Q: What does r²SCAN give for Be1 Cs1 Dy1 Te3 (space group Cmcm)?
A: The density is 5.33 g/cm³ and the energy above competing phases is 16 meV/atom.

Q: What does r²SCAN+U+rVV10 give for CaCo2O4 (space group I41/a)?
A: The density is 4.83 g/cm³ and the energy above competing phases is 105 meV/atom.

Q: What does r²SCAN give for HfTa3N4 (space group Pm-3m)?
A: The density is 14.88 g/cm³, the energy above competing phases is 309 meV/atom, the cohesive energy is 7.36 eV/atom and the states at Fermi level is 0.38 per eV per atom.

Q: What does r²SCAN give for YCuW2O8 (space group P2/c)?
A: The density is 7.35 g/cm³, the energy above competing phases is 14 meV/atom and the cohesive energy is 6.34 eV/atom.

Task: estimate the vdW-DF-cx result for chalcopyrite magnesium germanium diarsenide.
Answer: density 4.14 g/cm³ and energy above competing phases 35 meV/atom

Q: What does r²SCAN give for Cu2 O1 Ti3 (space group P4₁32)?
A: The density is 6.32 g/cm³, the energy above competing phases is 38 meV/atom, the cohesive energy is 5.14 eV/atom and the states at Fermi level is 0.67 per eV per atom.

Task: estimate the r²SCAN+rVV10 result for Hg2 S1 Te2 Zn1 (space group Cmc2₁).
Answer: density 7.23 g/cm³, energy above competing phases 95 meV/atom and cohesive energy 2.21 eV/atom

Task: estimate the r²SCAN result for SrZnO2 (space group Pnma).
Answer: density 5.59 g/cm³, energy above competing phases -13 meV/atom and cohesive energy 4.56 eV/atom

Task: estimate the GGA-PBEsol result for Ca2 Na5 (space group R3̄m).
Answer: density 1.21 g/cm³, energy above competing phases 23 meV/atom and states at Fermi level 0.75 per eV per atom

Q: What does r²SCAN give for Mg1 Pd1 (space group P4/mmm)?
A: The density is 6.93 g/cm³, the energy above competing phases is -79 meV/atom, the cohesive energy is 3.62 eV/atom and the states at Fermi level is 0.32 per eV per atom.

Task: estimate the r²SCAN+rVV10 result for rocksalt magnesium monoxide.
Answer: density 3.62 g/cm³, energy above competing phases -1578 meV/atom and cohesive energy 5.36 eV/atom
Experimentally, it has a density of 3.58 g/cm³ (periclase, 298 K) and a cohesive energy of 242 kcal/mol (heat of vaporization).

Q: What does r²SCAN give for Th3P4-type Ce₃S₄?
A: The density is 5.57 g/cm³, the energy above competing phases is -2 meV/atom, the cohesive energy is 5.79 eV/atom and the states at Fermi level is 0.93 per eV per atom.
When it is measured, the density is 5.51 g/cm³ (293 K) and the cohesive energy is 987.7 kcal/mol.

Q: What does r²SCAN+rVV10 give for Cu3 Ga1 K2 Se4 (space group C222)?
A: The density is 5.05 g/cm³ and the cohesive energy is 3.53 eV/atom.

Q: What does r²SCAN give for La3 Pd4 (space group R3̄)?
A: The density is 8.50 g/cm³, the energy above competing phases is 8 meV/atom, the cohesive energy is 4.88 eV/atom and the states at Fermi level is 0.60 per eV per atom.

Task: estimate the GGA-PBEsol result for In2 O1 Ti6 (space group C2/m).
Answer: density 6.26 g/cm³, energy above competing phases -31 meV/atom and states at Fermi level 1.00 per eV per atom

Q: What does r²SCAN give for InNbS2 (space group P-6m2)?
A: The density is 5.60 g/cm³, the energy above competing phases is 38 meV/atom, the cohesive energy is 4.68 eV/atom and the states at Fermi level is 0.40 per eV per atom.